Computed values

GaAlO3 in Cm
functional: GGA-PBEsol
formation energy from the elements: -2.5 eV/atom